- hcp Ni (P63/mmc): PBEsol (remark: without LO-TO splitting) highest-frequency Γ mode without LO–TO splitting 305 cm^-1
- In2Cu4Au3 (C2/m): r²SCAN (remark: without LO-TO splitting) highest-frequency Γ mode without LO–TO splitting 177 cm^-1
- Ni2PtCoFe2 (P4mm): PBEsol (remark: without LO-TO splitting) highest-frequency Γ mode without LO–TO splitting 285 cm^-1
- Au6TiY2 (P6/mmm): PBEsol (remark: without LO-TO splitting) highest-frequency Γ mode without LO–TO splitting 180 cm^-1
- RhW4MoTa6 (Imm2): SevenNet-l3i5 (machine-learned potential) (remark: without LO-TO splitting) highest-frequency Γ mode without LO–TO splitting 188 cm^-1
- AlPtYGe (Cmcm): SevenNet-l3i5 (machine-learned potential) (remark: doubtful: it relaxed to a cell whose proportions differ from the given one's by over 8%; without LO-TO splitting) highest-frequency Γ mode without LO–TO splitting 326 cm^-1
- IrCa6O (P-31m): HSE06 (remark: without LO-TO splitting) highest-frequency Γ mode without LO–TO splitting 251 cm^-1
- Cd2KBO3F2 (R32): PBEsol (remark: without LO-TO splitting) highest-frequency Γ mode without LO–TO splitting 1245 cm^-1
- SnPbCdMgTe4 (P2/m): MACE-MPA-0 (machine-learned potential) (remark: without LO-TO splitting) highest-frequency Γ mode without LO–TO splitting 163 cm^-1
- Pb2CsF5 (I4/mmm): rev-vdW-DF2 (remark: without LO-TO splitting) highest-frequency Γ mode without LO–TO splitting 306 cm^-1
- MgB2Se4 (I4/m): SevenNet-l3i5 (machine-learned potential) (remark: without LO-TO splitting) highest-frequency Γ mode without LO–TO splitting 621 cm^-1
- MoPd4 (I4/m): MACE-MPA-0 (machine-learned potential) (remark: without LO-TO splitting) highest-frequency Γ mode without LO–TO splitting 184 cm^-1
- Ta5Bi (Cmmm): PET-MAD-S 1.6 (machine-learned potential) (remark: without LO-TO splitting) highest-frequency Γ mode without LO–TO splitting 180 cm^-1
- KCsGe2As2 (P3m1): PBEsol (remark: without LO-TO splitting) highest-frequency Γ mode without LO–TO splitting 250 cm^-1
- C10H4F3NO2S (P21/c), at 4 GPa: rVV10 (remark: without LO-TO splitting) highest-frequency Γ mode without LO–TO splitting 3247 cm^-1
- Ga2InSc2N5 (R3m): MACE-MPA-0 (machine-learned potential) (remark: without LO-TO splitting) highest-frequency Γ mode without LO–TO splitting 588 cm^-1
- C7H4F2Se (P21/m), at 0.5 GPa: rVV10 (remark: without LO-TO splitting) highest-frequency Γ mode without LO–TO splitting 3122 cm^-1
- TiCu3 (Pm-3m): PBEsol (remark: without LO-TO splitting) highest-frequency Γ mode without LO–TO splitting 239 cm^-1
- BiCd2AcO6 (R3): PBEsol (remark: without LO-TO splitting) highest-frequency Γ mode without LO–TO splitting 573 cm^-1
- WMoS3Se, sheet, -1% uniaxial strain in its plane, at right angles to a shortest lattice vector: GFN1-xTB (tight binding) (remark: without LO-TO splitting) highest-frequency Γ mode without LO–TO splitting 421 cm^-1
- ZnPbS2O8 (P-3): PBEsol (remark: without LO-TO splitting) highest-frequency Γ mode without LO–TO splitting 1100 cm^-1
- SnLi2MgSe4 (I-4): PET-MAD-S 1.6 (machine-learned potential) (remark: without LO-TO splitting) highest-frequency Γ mode without LO–TO splitting 343 cm^-1
- Sr5Cu (P4/mmm): SevenNet-0 (machine-learned potential) (remark: without LO-TO splitting) highest-frequency Γ mode without LO–TO splitting 105 cm^-1
- In4BP2As3 (R3m): PET-OMAD-S (machine-learned potential) (remark: without LO-TO splitting) highest-frequency Γ mode without LO–TO splitting 689 cm^-1
- orthorhombic calcium dichloride (Pnnm): PBEsol (remark: without LO-TO splitting) highest-frequency Γ mode without LO–TO splitting 246 cm^-1
- ordered Sn0.25Ge0.75 (P-4m2): LDA (remark: without LO-TO splitting) highest-frequency Γ mode without LO–TO splitting 263 cm^-1
- Pt3CrAs2 (Ibam): PBEsol (remark: not the ground state; without LO-TO splitting) highest-frequency Γ mode without LO–TO splitting 320 cm^-1
- InFe2Ti (P4/mmm): SevenNet-0 (machine-learned potential) (remark: doubtful: it relaxed to a cell whose proportions differ from the given one's by over 8%; without LO-TO splitting) highest-frequency Γ mode without LO–TO splitting 226 cm^-1
- ZrCdCu2Te4 (Aem2): PBEsol (remark: without LO-TO splitting) highest-frequency Γ mode without LO–TO splitting 227 cm^-1
- ZnLiKTe2 (I-4m2): r²SCAN (remark: without LO-TO splitting) highest-frequency Γ mode without LO–TO splitting 343 cm^-1
- Y2Ta2Rh3 (R-3m): MACE-MPA-0 (machine-learned potential) (remark: without LO-TO splitting) highest-frequency Γ mode without LO–TO splitting 173 cm^-1
- AuLuBaS2Te (Cmcm): PET-MAD-S 1.6+D3(BJ) (machine-learned potential) (remark: without LO-TO splitting) highest-frequency Γ mode without LO–TO splitting 270 cm^-1